Simulation summary

| compound | space group | system | theory | remark | Fermi contact hyperfine coupling of ¹²⁵Te [MHz] | anisotropic ¹²⁵Te hyperfine constant b (A∥ = a + 2b) [MHz] |
|---|---|---|---|---|---|---|
| diamond cubic Si | Fd-3m | Te on Si's site next to Te on Si's site, charge +1, spin 1/2, about C3v symmetry, nucleus: Te with 3 Si at 2.56 to 2.57 Å, part of the defect, 2.56 Å from the atom with the most spin | HSE06 | probably depends on the cell's size; the isotropic part lacks core polarization; in a test radical the isotropic part was over 25% off the all-electron value | -1933 | -47.4 |